DFT results

compound; space group; theory; result
triclinic C22H28N4O6; P-1; r²SCAN+rVV10; "H–N nearest-neighbor distance 1.02 angstrom; H–O nearest-neighbor distance 1.03 angstrom; C–H nearest-neighbor distance 1.08 angstrom; C–O nearest-neighbor distance 1.22 angstrom; C–N nearest-neighbor distance 1.34 angstrom; dNN(C–C) 1.38 angstrom"
orthorhombic SrAu2SnS4; I222; r²SCAN+rVV10; K0 33 GPa